Q: What does GGA-PBEsol give for Br on the B site (BrB) in AlB2-type ZrB2 (substituted fraction x = 1/16)?
A: The electronic density of states near the Fermi level (within about 0.4 eV) is 0.297 states/eV per atom.

Q: What does DFT-LDA give for a (11-20)-oriented surface of CuGeAsS (R3m, #160) (9.6 Å thick film)?
A: The electron affinity χ is 4.8 eV.

Q: What does DFT-LDA give for a (110)-oriented surface of AuInSb (F-43m, #216) (9.4 Å thick film)?
A: The workfunction is 4.5 eV.

Q: What does r2SCAN+SOC give for the (110) surface of RhPd8 (I4/mmm) (11.6 Å film)?
A: The workfunction is 5.1 eV.

Task: estimate the TASK result for Pt on the Ga site (PtGa) in corundum-type Ga2O3 (substituted fraction x = 1/16).
Answer: total spin moment per cell 1 Bohr magnetons and maximum local spin moment 0.653 Bohr magnetons

Q: What does HSE give for Ba6PN2 (P-1)?
A: The electronic density of states near the Fermi level (within about 0.4 eV) is 0.396 states/eV per atom.

Q: What does HSE give for a (110)-oriented surface of In2GeS (I-42d, #122) (8.5 Å thick film)?
A: The theoretical Eg (direct) is 1.422 eV.

Q: What does r²SCAN give for a (110)-oriented surface of ordered Ba0.5Sr0.5Te (P4/mmm, #123) (10.2 Å thick film)?
A: The theoretical VBM–CBM gap is 2.2 eV.

Q: What does HSE give for the neutral O vacancy (VO) (site 1 of 4) in LuWO4Cl (P-1, #2) (supercell of 28 atoms) (remark: doubtful)?
A: The theoretical widest DOS gap near the Fermi level EF is 2.487 eV.

Q: What does HSE give for the neutral Se vacancy (VSe) in CdHg2SeTe2 (Cm, #8) (supercell of 36 atoms)?
A: The theoretical widest DOS gap near the Fermi level EF is 1.157 eV and the theoretical energy gap between occupied and unoccupied states is 1.157 eV.

Q: What does DFT-LDA give for IrPdSi2 (P21/m, #11)?
A: The electronic density of states near the Fermi level (within about 0.2 eV) is 0.232 states/eV per atom.

Task: estimate the r2SCAN+D4 result for Bi on the Te site (BiTe) (next to 1 Cd and 3 Zn) in Cd2Zn2S3Te (P3m1, #156) (substituted fraction x = 1/6).
Answer: substitutional energy 1.9 eV

Q: What does GGA-PBEsol give for the neutral Au vacancy (VAu) in AuAg2In (I4/mmm, #139) (36-atom host supercell, chemical potentials taken from the elemental phases)?
A: The formation enthalpy is 0.9 eV.

Q: What does r²SCAN give for BaMgS2O8 (R-3)?
A: The formation energy per atom is -2.3 eV atom⁻¹.

Task: estimate the GGA-PBEsol result for HfBi3 (Cmcm, #63).
Answer: electronic density of states near the Fermi level (within about 0.4 eV) 0.546 states/eV per atom, G_Hill 31.40 GPa, Hill Young's modulus EH 81.79 GPa, Poisson's ratio (Hill) 0.302, longitudinal wave speed cL in a polycrystal 2.995 km s⁻¹ and transverse acoustic velocity vT in polycrystalline form 1.594 km s⁻¹

Task: estimate the r²SCAN result for a neutral Pd-on-Sn antisite (PdSn) (6-fold site) in PdAu3In3Sn3 (P3m1, #156) (supercell of 30 atoms).
Answer: mean outward NN displacement Δr around the defect 0.109 Å and max. displacement of host atoms 0.294 Å

Q: What does DFT-LDA give for LiMnCl3 (R-3, #148)?
A: The theoretical VBM–CBM gap is 1.6 eV.

Q: What does GGA-PBEsol give for Pb on the Ge site (PbGe) in kesterite-type Cu2ZnGeS4 (substituted fraction x = 1/4)?
A: The theoretical energy gap between occupied and unoccupied states is 0.110 eV.

Task: estimate the rVV10 result for a neutral Se-on-Sn antisite (SeSn) (site 3 of 3) in HfSn3S3Se5 (P3m1, #156) (supercell of 36 atoms).
Answer: mean outward NN displacement Δr around the defect -0.008 Å and max. displacement of host atoms 0.096 Å

Q: What does rev-vdW-DF2 give for Sb on the Bi site (SbBi) in La4Bi2AsN2 (C2/m, #12) (substituted fraction x = 1/6)?
A: The electronic density of states near the Fermi level (within about 0.4 eV) is 0.349 states/eV per atom.

Task: estimate the GGA-PBEsol result for a (100)-oriented surface of Zr4Mn (I4/m, #87) (11.7 Å thick film).
Answer: theoretical VBM–CBM gap 0.0 eV

Task: estimate the HSE12s result for a (110)-oriented surface of Sc3Au2Cu (P4/mmm, #123) (11.7 Å thick film).
Answer: workfunction 3.8 eV

Task: estimate the r2SCAN-L result for Ti4SnSiN2 (P-6m2, #187).
Answer: electronic density of states near the Fermi level (within about 0.4 eV) 0.588 states/eV per atom

Task: estimate the DD-RSH-CAM result for MgGa2SnN4 (Pmm2, #25).
Answer: onset of the high-absorption region (α ≥ 10/μm) 3.408 eV, optical reflectivity at a wavelength of 589 nm 18.17 %, optical constant n at 589 nm 2.477, 589 nm extinction coefficient 0.135, optical constant n at 193 nm 2.655 and 193 nm extinction coefficient 0.924